Calculated properties

We ran LDA on r2SCAN+rVV10 geometries on a free-standing (001) film of 6 cation layers cut from monoclinic (P21/c) ZrO2 (2×1 cell, bare, doped with 1 Zn for Zr and 1 O vacancy per 54 Å² cell, dopants in the second cation layer) (remark: not checked against measurements) and found that its Zn solution energy with wurtzite ZnO as source and monoclinic ZrO2 as sink is 1.040 eV per Zn and its change in E_vac(dopant side) − E_vac(far side) due to doping is -0.10 eV.

When an O atom (of a hydroxyl; neighbours In at 2.12 Å (which has 6 O), In at 2.17 Å (5 O); H at 0.970 Å; 0.97 Å from the defect) at interstitial H (charge -1; as a hydroxyl; nearest metals In at 2.6 Å, In at 2.6 Å, Zn at 2.8 Å, In at 2.9 Å and Zn at 3.1 Å) in non-crystalline In–Ga–Zn oxide with [In]:[Ga]:[Zn] = 2:1:2 is calculated with r2SCAN (remark: such values missed their lab check; a learned potential made the glass; it may ionize in a larger cell; metals trap two of the electrons, and in HSE06 such forms are almost never as stable as charge +1), the ¹⁷O quadrupole coupling constant (C_Q) is -6.58 MHz and the quadrupole asymmetry parameter η is 0.65.

We ran r2SCAN on As substituting for Si at the coincidence interface of B20 CoSi(001) with Ti(0001) (1 solute per 1.15 nm², 6:15 surface unit cell match, twist angle 0°, Ti strain 3.4% and -0.5%) (remark: not checked against measurements; an idealized interface, with no sites tried inside the Ti; the partner has distorted; r2SCAN probably overstates its magnetism; a lower structure may exist; a lower, rearranged form isn't counted; may not be fully relaxed; the host has moments that may be an artifact; the interface was relaxed in a higher electronic state; the conductor would break within itself first) and found that its free surface segregation energy, substitutional bulk CoSi reference, solute at the Ti fracture surface, negative for binding is -1.76 eV.

We ran rev-vdW-DF2 on C diffusion in bulk Rh (remark: the same calculation in r2SCAN missed its lab check) and found that its hopping barrier of interstitial C is 1.65 eV.

We ran PBEsol on the band of the Hf-O stretch of O bonded to two Hf and Ru (the lower in wavenumber of 2 such; one mode per cell) at the reacting site after the step O-H* + RuCp2 → O-Ru(C5H5)* + CpH on hydroxylated m-HfO2(-111) surface (OH coverage: 2.3 nm⁻² terminal, 2.3 nm⁻² bridging) (in-plane cell area of 1.3 nm²) (remark: the product may have lower forms) and found that its mean length of the bonds involved in the stretch is 2.045 angstrom.

We ran r2SCAN on HSE06 geometries on Mg on Ga's site next to a vacancy of As in zinc-blende GaAs (F-43m) (charge +1, spin 1/2, about C3v symmetry) (remark: this charge is never the stable one; not fully relaxed) and found that its combined contribution of all arsenic atoms to the net spin magnetisation is 0.23 electrons, its combined contribution of all gallium atoms to the net spin magnetisation is 0.65 electrons and its combined contribution of all magnesium atoms to the net spin magnetisation is 0.13 electrons.

When an O dangling bond (backed by one Si) with added H near the interface of amorphous SiO2 on monolayer MoS2 (d_int = 0.8 Å (in a-SiO2, from interface #2)) is calculated with HISS (remark: one site in one model; shallow levels aren't counted; a lower structure may be missing), the equilibrium defect charge for any Fermi-level position within the band gap of monolayer MoS2 is 0.00 e.

We ran G0W0@ωB97X-D3(BJ)//ωB97X-D3(BJ) on gaseous Ir(OAc) (name: (acetato)iridium) (remark: not checked against measurements; a ground state's spin is unsure) and found that its electron binding energy of occupied level 7, numbered downward from the highest with degenerate levels taken together is 9.6 eV, its electron binding energy of occupied level 8, numbered downward from the highest with degenerate levels taken together is 9.8 eV, its electron binding energy of occupied level 9, numbered downward from the highest with degenerate levels taken together is 11.1 eV, its electron binding energy of occupied level 10, numbered downward from the highest with degenerate levels taken together is 11.6 eV, its electron binding energy of occupied level 11, numbered downward from the highest with degenerate levels taken together is 12.0 eV and its electron binding energy of occupied level 12, numbered downward from the highest with degenerate levels taken together is 12.3 eV.

We ran r2SCAN on an O atom (bonded to 4 In; to 3 In without the defect; 3.34 Å from the defect) at an O vacancy (charge +2; the missing O was bonded to 3 In and 1 Zn; nearest metals Zn at 2.1 Å, In at 2.4 Å, In at 2.5 Å, In at 2.6 Å and In at 3.1 Å) in non-crystalline In-Zn oxide of metal composition In:Zn = 5:1 (remark: such values missed their lab check; a learned potential made the glass) and found that its ¹⁷O quadrupole coupling constant (C_Q) is 1.87 MHz and its quadrupole asymmetry parameter η is 0.70.

When the aqueous cleavage of the Si-O bond of SiF-O at a corner of the cube Si8O12, whose other corners bear H (a cluster model of SiO2) by water (3 further explicit waters, in pure water, associative path) is calculated with PBE0-D3(BJ)/SMD//B3LYP-D4 (remark: this method missed its lab check; the change with temperature is unreliable), the per-bond log10 TST rate (rate in s⁻¹) in water alone at T = 80 °C is 1.7 and the per-bond log10 TST rate (rate in s⁻¹) in water alone at T = 160 °C is 2.4.

We ran HISS on a near-interface O vacancy at SiO2 on fully relaxed Si0.25Ge0.75(001) (within amorphous SiO2 at 3.1 Å from interface 1, bonded neighbors of site: 2 Si, EF − EV(Si0.25Ge0.75) = 0, vs. molecular O2) (remark: one site in one model; not checked against measurements) and found that its E_f (q = 0) is 6.08 eV.

We ran HSE06-D3(BJ)//r2SCAN+rVV10 on the reaction Zr(OCH3)3* + F* + Si(CH3)3(OCH3)(g) → Zr(OCH3)4* + SiF(CH3)3(g) at the added Zr atom (originally bonded to 6 F) on β-ZrF4(100) carrying one extra ZrF4 formula unit (surface area of 1.54 nm² per cell) (remark: not checked against measurements) and found that its reaction energy of the ligand's uptake is -0.27 eV.

We ran PBE0-D3(BJ) on r2SCAN+rVV10 geometries on the reaction Hf-O + HF → Hf-F + H-O of one molecule with one Hf-O bond in amorphous La2Hf2O7 (at one typical bond) (remark: the same calculation in r2SCAN+rVV10 missed its lab check on reaction energies; a learned potential made the glass; the search is unsure in glasses with a metal; the attacked bond doesn't fully break) and found that its reaction energy ΔE referenced to the isolated molecule and the bare glass, negative if favorable is -0.05 eV.

We ran r2SCAN+rVV10 on the band of the bend of CH bonded to two C and Hf (mixed with the C-C stretch of CH bonded to two C and Hf; the highest in wavenumber of 5 such; 4 modes per cell) at the reacting site after the step O-Hf(C5H5)2Cl* + H2O → O-Hf(C5H5)2(OH)* + HCl (earlier: HfCp2Cl2 binds at O-H and loses Cl as HCl) on hydroxylated (101) face of α-cristobalite SiO2 with 4.9 OH nm⁻² present as single silanols (in-plane cell area of 1.6 nm²) (remark: such values missed their lab check in r2SCAN+rVV10; the product may have lower forms) and found that its intensity-weighted mean harmonic frequency is 1471 cm^-1 and its harmonic frequency with H replaced by D is 1350 cm^-1.

When an O atom (bonded to 1 In, 1 Ga and 1 Zn; 3.73 Å from the defect) at an O vacancy (charge 0; the missing O was bonded to 1 In and 2 Ga; nearest metals Ga at 1.8 Å, In at 1.8 Å, Ga at 2.6 Å, Ga at 3.3 Å and Ga at 3.3 Å) in amorphous In-Ga-Zn oxide (In:Ga:Zn = 1:4:1) is calculated with LAK on r2SCAN geometries (remark: such values missed their lab check; a learned potential made the glass), the ¹⁷O quadrupole coupling constant (C_Q) is -3.64 MHz.

We ran rev-vdW-DF2 on r2SCAN+rVV10 geometries on one S atom on free-standing graphene with a single C vacancy whose 3 rim atoms are replaced by N (remark: r2SCAN+rVV10 missed the one such barrier measured; bonds of the sheet break open; partly strain, at r2SCAN+rVV10's lattice constant) and found that its energy of the penetration transition state with respect to the isolated atom is 0.50 eV and its energy relative to an adatom on the pristine sheet, at the transition state for passing through is 1.34 eV.

When (111) cleavage through a layer of substitutional Mg on Ir sites in iridium (#225) (1 Mg per 4 primitive in-plane unit cells (planar density 3.91 × 10¹⁴ cm⁻²), electrically neutral cell, fracture plane between layers initially 2.22 Å apart) is calculated with r2SCAN+rVV10 on r2SCAN geometries (remark: the same calculation in r2SCAN missed its lab check), the change in relaxed work of separation per Mg atom (bulk-to-surface segregation energy, negative if embrittling) is -0.40 eV and the change in relaxed work of separation ΔW_sep/W_sep,0 relative to the pure crystal is -4.3 %.

We ran HSE06 (partly with r2SCAN force constants) + T-matrix and Boltzmann transport on Ni in an interstitial position (Ni_i) in beta-gallium(III) oxide (defect conc. 1E20/cm3, q = +2, 2 unpaired e⁻, excl. free-carrier scattering) (remark: the same calculation in r2SCAN missed its lab check on dopants that give free carriers; the defect's scattering is probably a little low; leaves out scattering by the defect's spin or reorientation) and found that its average rate of phonon scattering by defects at 1.5 THz is 6.3 ns⁻¹, its average rate of phonon scattering by defects at 2 THz is 26 ns⁻¹, its average rate of phonon scattering by defects at 3 THz is 130 ns⁻¹, its average rate of phonon scattering by defects at 4 THz is 160 ns⁻¹ and its average rate of phonon scattering by defects at 6 THz is 150 ns⁻¹.

When the sublimation Ni3(hfac)6(s) → Ni3(hfac)6(g) (molecular crystal, SG P21/c, 4 f.u./primitive cell, disordered structure treated as ordered) is calculated with r2SCAN-D4//rev-vdW-DF2 (remark: the same calculation in rev-vdW-DF2 missed its lab check on differences between like compounds), the energy of sublimation in the static-lattice approximation is 175.9 kJ mol⁻¹, the subl. enthalpy (298 K, ΔE_static − 2RT approximation) is 170.9 kJ mol⁻¹ and the change in D4 dispersion energy on sublimation (static, gas minus crystal) is 127.1 kJ mol⁻¹.

We ran ωB97X-D3(BJ) on the gas-phase oxidative addition MoBr4 + H2O → MoH(OH)Br4 (remark: a species has a lower, rearranged form; the path may end in a higher isomer of the product) and found that its Hirshfeld partial charge on Mo in the reaction product is 0.62 e.

When an O atom (bonded to 3 In and 1 Zn; 3.64 Å from the defect) at an O vacancy with one H 2.8 Å away (charge -1; as H on metal; the missing O was bonded to 4 In; the metals nearest to the vacant site are In at 1.7 Å, In at 2.0 Å, In at 2.2 Å, In at 2.4 Å and Ga at 3.4 Å) in amorphous In-Ga-Zn oxide (In:Ga:Zn = 3:2:1) is calculated with r2SCAN (remark: such values missed their lab check; a learned potential made the glass; it may ionize in a larger cell; metals trap two of the electrons, and in HSE06 such forms are almost never as stable as charge +1), the ¹⁷O quadrupole coupling constant (C_Q) is 3.26 MHz and the quadrupole asymmetry parameter η is 0.49.

We ran LC-ωPBE-D3(BJ)/SMD//B3LYP-D4 on the Si–N bond-breaking reaction of Si(NHSiH3)(NH2)2-NH2 (a cluster representing silicon nitride) with HF and H3PO4 in water (reactants plus 3 explicit H2O, preformed etchant complex conc. 1 M, associative mechanism) (remark: this method missed its lab check; in ωB97M-V/SMD it lies below a neighboring minimum, so is no barrier from that side) and found that its relative Gibbs energy of the third transition state (hydrogen transfer, 25 °C, separated reactants = 0) is -94.3 kJ mol⁻¹.

We ran r2SCAN on a Sr dopant on an Al site (SrAl) in magnesium aluminum oxide spinel (#227) and found that its Bader charge of the Sr atom in charge state -1 is 1.50 e.

When a Si dangling bond (backed by three Si) near the interface of HfSiO4 on Si(001) (0.6 Å into the Si from interface 1, the upper (001) face of Si against HfSiO4, total charge 0, reaction: among the atoms of Si• + HCl, a step that breaks Cl-H and forms Si-H) is calculated with r2SCAN+rVV10 (remark: one path at one site in one model; a more direct path may be much lower; not checked against measurements), the forward activation energy is 0.09 eV.